Computed values

Task: estimate the rev-vdW-DF2 result for NH$_{2}$NH* → NHNH* + H* on Rh(111).
Answer: d$_{TS}$(N-H), breaking bond 1.54 angstrom, magnitude of the imaginary frequency at the transition state in the rigid-slab approximation 1003 cm-1, Bader charge on the adsorbate in the transition state (net) -0.26 e and ΔZPE‡ (forward) -0.26 eV

Task: estimate the r²SCAN result for S substituting for W at the (103)[010] symmetric tilt grain boundary in C11b WSi2 (substituting for W 2.0 Å from the boundary plane, one solute atom per 1.00 nm²) (remark: not checked against measurements).
Answer: E$_{seg}$ relative to a substitutional site in bulk WSi$_{2}$ (negative if bound) -1.28 eV

Task: estimate the HSE06 ΔSCF on r²SCAN geometries result for an In atom (neighbours O at 2.10, 2.14, 2.15, 2.20, 2.24 and 2.42 Å; nearest metal In at 3.15 Å; 2.69 Å from the defect) at interstitial H (charge +1; as a hydroxyl; nearest metals In at 2.6 Å, In at 2.7 Å, Zn at 3.0 Å, Zn at 3.6 Å and Zn at 3.8 Å) in underdense amorphous InGaZnO$_{4}$ of density 4.75 g/cm³ (remark: not checked against measurements; a learned potential made the glass; without the cell's charged background, about 0.2 eV higher per unit of positive charge).
Answer: In 3d core-level binding energy shift relative to the In average in the defect-free film 0.35 eV

Task: estimate the r²SCAN-D4//ωB97X-D3(BJ) result for the gas-phase dissociative ionization e⁻ + MoOCl(OMe) → MoOCl⁺ + OCH3 + 2 e⁻ (remark: not checked against measurements).
Answer: thermochemical reaction threshold ΔE(0 K) 12.36 eV

Q: What does rev-vdW-DF2 give for an ordered monolayer of the alkyne C12H5F17 (Si-H* + R-C≡CH → Si-CH=CHR*, R = 1H,1H,2H,2H-perfluorodecyl) on H-terminated Si(100)-(2×1) (one H per dimer atom) (3.38 × 10¹⁴ molecules/cm², 2 per cell) (remark: this kind of calculation missed its lab check)?
A: The adlayer thickness from the outermost atom of the uncoated surface to that of the adsorbates, disregarding hydrogen is 14.3 angstrom.

Q: What does transition-state theory on RPBE//r²SCAN+rVV10 give for the reaction Al(CH3)3(g) → Al(CH3)2* + CH3* (dissociative adsorption; Al(CH3)2 goes to the P atom and CH3 to the In atom) at the two atoms of one dimer (bare In and bare P) on clean mixed-dimer InP(001)-(2×4) surface (surface cell area 2.77 nm²) (remark: r2SCAN+rVV10 missed its lab check on barriers)?
A: The log rate (base 10, s⁻¹ per free site) with the gas at 1 Torr as the initial state, at 700 °C is 1.8.

Task: estimate the CCSD(T)//ωB97X-D3(BJ) result for gaseous SbH3 (name: antimony trihydride) (remark: not checked against measurements; the ion is at best metastable).
Answer: adiabatic electron affinity EA_ad -0.64 eV and VDE of the anion 0.45 eV

Q: What does HSE06 on r²SCAN geometries give for an In atom (bonded to 4 O; 3.94 Å from the defect) at an O vacancy holding two H (charge +2; as one H on metal and a hydroxyl; the missing O was bonded to 2 In and 1 Ga; nearest metals Ga at 1.7 Å, In at 2.1 Å, Zn at 3.2 Å, In at 3.3 Å and Zn at 3.4 Å) in amorphous phase of In-Ga-Zn-O with 5:1:6 cation stoichiometry (remark: such values missed their lab check, which had only other elements; a learned potential made the glass)?
A: The ¹¹⁵In quadrupolar coupling constant C_Q is 186 MHz.

Q: What does HSE06 on r²SCAN geometries give for 4H-SiC (P63mc) with Ga on 6.25% of the Si sites (3.0×10²¹ cm⁻³) (periodic array of neutral dopants, site beside 4 C (hexagonal), at the undoped r2SCAN lattice, site symmetry 3m, no spin-orbit coupling) (remark: not checked against measurements; another form is close in energy, and other methods may prefer it; its carriers are neither clearly free nor bound)?
A: The shift on doping of the fourth-lowest level into which the conduction band edge splits (minority spin) is 0.442 eV and the spectral weight of the fourth-lowest level into which the conduction band edge splits (minority spin) is 8 %.

Task: estimate the LC-ωPBE + transition-state theory with a kT/h prefactor result for a Si dangling bond (backed by three C) near the interface of nitrided SiO2 on the polar faces of 4H-SiC (0.7 Å into the 4H-SiC from interface 1, the Si face, (0001), of 4H-SiC against nitrided SiO2, total charge 0, reaction: Si• + H2O → Si-OH + H) (remark: one path at one site in one model; the bonds that change differ from those named; not checked against measurements).
Answer: log10 k$_{f}$ (k$_{f}$ in s⁻¹, ZPE-corrected) at 125 °C 2.4, log10 k$_{f}$ (k$_{f}$ in s⁻¹, ZPE-corrected) at 400 °C 6.9, log10 of the reverse-reaction rate per second with zero-point vibrational energy correction, 125 °C -2.8 and log10 of the reverse-reaction rate per second with zero-point vibrational energy correction, 400 °C 3.8

Task: estimate the transition-state theory on optB88-vdW//r²SCAN+rVV10 result for bis(tert-butylimido)bis(dimethylamido)molybdenum adsorbed on AlN(0001) fully covered by NH$_{2}$ and NH$_{3}$ in a 3:1 ratio, one per top Al site (1.00 nm² surface unit cell, gas-phase pressure of 10 Pa) (remark: not checked against measurements; crowded by its periodic images; the polar slab has an unscreened field).
Answer: log10 of the equilibrium fractional coverage of the molecular (non-dissociated) precursor state at 250 °C, ignoring its reactions -3.4

Task: estimate the r²SCAN+rVV10//rev-vdW-DF2 result for the reaction Al(CH3)3Cl* → Al(CH3)3* + Cl* on Al/Ir-terminated IrAl(110) (remark: the same calculation in rev-vdW-DF2 missed its lab check; further bonds break past the saddle).
Answer: activation barrier relative to the adsorbed reactant 0.12 eV

Task: estimate the harmonic transition-state theory on rev-vdW-DF2 result for surface dissociation of SiO* to O* + Si* on Mo(110) precovered by silicon (16.9 atoms nm⁻²) (1.12 nm² surface supercell) (remark: this method missed its lab check on clean surfaces' barriers; the surface itself rearranges; the layer rearranges into a higher form than its reference, and a lower one may exist; the barrier may be too high, as the path starts above the reactants' lowest state).
Answer: log10 of the reverse rate constant in s⁻¹ at 300 °C, per site at unit coverages 6.0

Q: What does rev-vdW-DF2 give for CH$_{2}$_ads → CH_ads + H_ads on silicon-terminated NiSi$_{2}$(111) (remark: not checked against measurements)?
A: The surface reaction energy ΔE, each adsorbate in its own cell is 0.52 eV.

Task: estimate the r²SCAN result for fcc Ir Σ11 (113)[1$\bar{1}$0] symmetric tilt grain boundary containing O solute (Ir-site substitution, d = 0.5 Å from the GB plane, GB area per solute 0.86 nm²) (remark: this method missed its lab check; the solute relaxes over 1 Å off that site).
Answer: solute binding energy relative to a substitutional site in bulk Ir, negative if bound -0.61 eV

Q: What does r²SCAN give for a random zinc-blende Ga0.5In0.5Sb alloy?
A: The a-axis length is 6.345 angstrom, the mean Ga-Sb bond length is 2.678 angstrom and the mean In-Sb bond length is 2.821 angstrom.

Task: estimate the ωB97M-V/SMD//B3LYP-D4 with no outer waters result for aqueous [Ga(C3H2O4)(H2O)4]⁺ (octahedral, singlet, ligand bound by 2 carboxyl O; ligand, in any protonation state: malonate).
Answer: Ga charge in Knizia's intrinsic atomic orbital scheme 1.36 e, intrinsic atomic orbital charge on the malonate ligand -1.31 e, average intrinsic atomic orbital (IAO) charge per coordinated water molecule 0.24 e and IAO partial charge of the most positively charged hydrogen atom 0.453 e

Task: estimate the scalar-relativistic r²SCAN result for an isolated pair of neutral K and Fe atoms (lowest electronic state found, the interaction energy over the bare nuclei's repulsion) (remark: not checked against measurements).
Answer: screening function at r = 0.2 Å 0.263, screening function at r = 0.25 Å 0.206, screening function at r = 0.3 Å 0.160, screening function at r = 0.35 Å 0.125, screening function at r = 0.4 Å 0.0994 and screening function at r = 0.45 Å 0.0807

Task: estimate the PBEsol on r²SCAN geometries result for substitutional Re solute on the Ru site at the (0001) growth fault (I1) in ruthenium in P6$_{3}$/mmc, No. 194 (remark: not checked against measurements; the reference site may not be converged).
Answer: ΔE$_{seg}$ (site adjacent to the fault plane, nearest position, negative = segregation favored) 0.012 eV and E$_{seg}$ at the most stable site near the fault, negative for binding -0.022 eV

Task: estimate the LDA result for Pca21-phase ZrO$_{2}$ doped with 6.25% Al and 6.25% Ga (cation-site basis) and containing 3.12% compensating O vacancies (O-site basis) (relaxed lattice parameters and positions (zero stress), one Zr$_{28}$Al$_{2}$Ga$_{2}$O$_{62}$ SQS, no configurational averaging) (remark: not checked against measurements; the polar phase is strongly distorted).
Answer: unit-cell dimension a 5.191 angstrom, b-axis length 4.993 angstrom and c 5.020 angstrom

Task: estimate the HSE06 result for a-Al$_{2}$O$_{3}$/a-InGaZn$_{4}$O$_{7}$ interface with a nearby oxygen vacancy (4-coordinated site (all Zn) in amorphous InGaZn$_{4}$O$_{7}$, 2.2 Å away from interface 1) (remark: one site in one model).
Answer: net spin polarization N↑ − N↓ in charge state +2 0.00 Bohr magnetons and shortest Zn-Zn distance across the vacancy in charge state +2 3.15 angstrom

Task: estimate the PBE0-D3(BJ)/SMD//B3LYP-D4 with no outer waters and a literature proton hydration energy result for the aqueous half-reaction [MoO2Cl(OH)(H2O)2] + e⁻ ⇌ [MoOCl(OH)3(H2O)]⁻ (remark: the same calculation in ωB97M-V/SMD missed its lab check; the method's mean absolute error on like measurements is 0.38 V).
Answer: standard-state reduction potential referenced to SHE 0.05 V

Q: What does r²SCAN give for an extra Y atom in amorphous Si4O5N2 (mean over cells' lowest sites) (remark: not checked against measurements; a learned potential made the glass)?
A: The (+1/+3) CTL above the VBM is 0.85 eV.

Task: estimate the r²SCAN+rVV10 result for the reaction Si-O + H2 → Si-H + H-O of one molecule with one Si-O bond in organosilicate glass (SiCOH) with CH3/Si = 1/3 (Si$_{30}$C$_{10}$O$_{55}$H$_{30}$ model) (product state for one 1.63 Å Si–O bond chosen for a low-energy transition state, attacked Si bonded to 4 O, leaving O bonded to 2 Si with a bond angle of 126°) (remark: the glass is a bond-switching model).
Answer: q$_{Bader}$(attacked Si) 3.12 e, QTAIM charge of the leaving O atom -1.46 e, net Bader charge on the reacting molecule's attacking H -0.66 e and Bader charge on the transferred H atom 0.64 e

Q: What does HSE06 give for an N vacancy near the interface of SiO2 on the polar faces of GaN (1.3 Å into the GaN from interface 1, the Ga face, (0001), of GaN against SiO2, at a site bonded to 4 Ga) (remark: one site in one model; the defect moves or rebonds away from this site)?
A: The net spin polarization N↑ − N↓ in charge state +1 is 0.00 Bohr magnetons and the shortest Ga-Ga distance across the vacancy in charge state +1 is 3.18 angstrom.

Q: What does a collision-limit estimate on ωB97M-V//PBE0-D3(BJ) give for the gas-phase reaction Hf(tBu)4 → Hf(tBu)3 + tBu (remark: not checked against measurements; the functionals disagree widely)?
A: The log10 of the upper-bound first-order rate constant (s⁻¹) in the high-pressure limit at 200 °C is -11.2, the log10 of the upper-bound first-order rate constant (s⁻¹) in the high-pressure limit at 300 °C is -5.5 and the log10 of the upper-bound first-order rate constant (s⁻¹) in the high-pressure limit at 400 °C is -1.5.

Task: estimate the r²SCAN + a wind-force scattering model result for the exchange of a host Si atom with a neighboring Si vacancy in platinum silicide in Pnma, No. 62 (hop length 3.56 Å, hop vector (0.14, -0.5, -0.5) in units of the lattice vectors a, b, c) (remark: this method missed its lab check; the crystal distorts easily, so it may depend on the cell; its sign is often wrong in transition metals).
Answer: electron-wind parameter K = ρZ_wind for I ∥ jump vector, counted negative when the wind drives the atom along the electron flow -58 μΩ·cm

Task: estimate the rev-vdW-DF2 result for the reaction Rh(Cp)* → Rh* + (Cp)* on Si-terminated MnP-type RhSi(011) (axes b < a < c) (remark: this method puts whole depositions too far uphill).
Answer: surface reaction energy ΔE, each adsorbate in its own cell 1.25 eV

Task: estimate the LC-ωPBE-D3(BJ)/SMD//B3LYP-D4 with no outer waters and a literature proton hydration energy result for the aqueous half-reaction [Co(C4H4O6)(H2O)4]⁺ + e⁻ ⇌ [Co(C4H4O6)(H2O)3] + H2O (ligand, in any protonation state: L-tartrate) (remark: the same calculation in ωB97M-V/SMD missed its lab check; the method's mean absolute error on like measurements is 0.44 V).
Answer: standard-state reduction potential referenced to SHE 1.75 V

Q: What does optB88-vdW//rev-vdW-DF2 give for SiH$_{4}$* on Co/Si-terminated CoSi(100) (remark: the same calculation in rev-vdW-DF2 missed its lab check on binding energies)?
A: The Gibbs adsorption energy within the harmonic approximation at 200 °C and 10 Pa is 0.18 eV, the Gibbs adsorption energy within the harmonic approximation at 300 °C and 10 Pa is 0.41 eV and the Gibbs adsorption energy within the harmonic approximation at 400 °C and 10 Pa is 0.64 eV.

Task: estimate the transition-state theory on r²SCAN-D4//PBE0-D3(BJ) result for the gas-phase reaction MoCl4(PMe3)2 + SiH4 → MoHCl3(PMe3)2 + SiH3Cl (remark: not checked against measurements; oxidative addition wasn't searched).
Answer: base-10 logarithm of the per-molecule reaction rate in s⁻¹ at 200 °C and p(co-reactant) = 100 Pa -14.7, base-10 logarithm of the per-molecule reaction rate in s⁻¹ at 300 °C and p(co-reactant) = 100 Pa -11.9 and base-10 logarithm of the per-molecule reaction rate in s⁻¹ at 400 °C and p(co-reactant) = 100 Pa -9.9

Q: What does scalar-relativistic CCSD(T) give for a pair of neutral P and Mo atoms in vacuum (lowest state found, E(AB) − E(A) − E(B)) (remark: not checked against measurements)?
A: The energy relative to the separated atoms at R = 0.5 Å is 1189.5 eV, the energy relative to the separated atoms at R = 0.6 Å is 679.2 eV, the energy relative to the separated atoms at R = 0.7 Å is 419.7 eV, the energy relative to the separated atoms at R = 0.8 Å is 268.5 eV, the energy relative to the separated atoms at R = 0.9 Å is 172.0 eV and the energy relative to the separated atoms at R = 1 Å is 108.8 eV.